{"compound": "NiSbAs", "space_group": "Pmn21", "method": "DFT (r2SCAN)", "shear modulus [GPa]": 55, "Young modulus [GPa]": 140}
{"compound": "LuZr2CuGa2", "space_group": "Cmcm", "system": "spin-restricted", "method": "DFT (r2SCAN)", "shear modulus [GPa]": 45, "Young modulus [GPa]": 118}
{"compound": "GdPt4In", "space_group": "F-43m", "method": "DFT (r2SCAN)", "shear modulus [GPa]": 59, "Young modulus [GPa]": 159}
{"compound": "CoScTe", "space_group": "Pnma", "method": "DFT (r2SCAN)", "shear modulus [GPa]": 45, "Young modulus [GPa]": 117}